Within r²SCAN, Rb2TeCl4I2 (I4/m, #87) (remark: without LO-TO splitting) is found to have a top zone-centre optical mode of 261 cm^-1.
A sheet of CuCl2 was studied in HSE03 (remark: doubtful: this k-mesh is coarse for a metal), where its valence band maximum below the vacuum level equals 7.78 eV.